Simulation summary

BiSbS2F2 (Pmn21) by HSE06+D3(BJ) → volume 18 Å³/atom